First-principles data

VCr (Cmmm)
functional: DFT-r2SCAN
lattice parameter a: 2.899 Å
b: 4.197 Å
cell length c: 3.989 Å
theoretical density: 7.042 g/cc
average nearest-neighbor distance: 2.466 Å
smallest interatomic separation: 2.466 Å

HfAuN, slab model of the (010) surface, about 10 Å thick (on the ordered crystal's own axes)
functional: DFT-PBEsol
lattice parameter a: 3.681 Å
b: 6.332 Å
average nearest-neighbor distance: 2.293 Å
distance between the outermost atomic planes: 8.131 Å